DFT results

At the r2SCAN+rVV10 level, MgBe2S3 (Cmc2_1) shows a shear modulus of 43 GPa and a Young's modulus of 110 GPa.
At the r²SCAN level, Hf8O15F2 (P-1) shows a shear modulus of 85 GPa and a Young's modulus of 213 GPa.
According to r2SCAN+rVV10, Mg4P2IBr (I-42m) has a shear modulus of 14 GPa and a Young's modulus of 38 GPa.
According to r²SCAN, Ti4WN5 (I4/m) has a shear modulus of 178 GPa and a Young's modulus of 448 GPa.
According to r²SCAN, Ni3GaB2 (C2/m) has a shear modulus of 89 GPa and a Young's modulus of 236 GPa.
According to r²SCAN, PdAl4F15 (C2/c) has a shear modulus of 58 GPa and a Young's modulus of 126 GPa.
At the r²SCAN level, Y3Pt5Se (P4/nmm) shows a shear modulus of 58 GPa and a Young's modulus of 150 GPa.
According to r²SCAN, GeIrSe (P21/c) has a shear modulus of 90 GPa and a Young's modulus of 224 GPa.
At the r2SCAN+D4 level, Sb2As2OSe2S3 (P21) shows a shear modulus of 13 GPa and a Young's modulus of 31 GPa.
According to r2SCAN+rVV10, Cd6Si2As5I5 (C2) has a shear modulus of 16 GPa and a Young's modulus of 42 GPa.
According to r2SCAN+rVV10, Li2Cu4Cd4ZnIn4GeSe16 (Pmm2) has a shear modulus of 19 GPa and a Young's modulus of 51 GPa.
According to r²SCAN, ZnSi3C2N2 (P-4m2) has a shear modulus of 157 GPa and a Young's modulus of 381 GPa.